crystal  symmetry  theory  calculated E<sub>g</sub>^dir [eV]  calculated E<sub>g</sub> (with SOC) [eV]  ρ<sub>calc</sub> [g/cc]  energy relative to the most stable decomposition products [meV atom⁻¹]
BeCdSn$_2$P$_4$  I$\bar{4}$  HSE06  1.61  1.58  4.47  35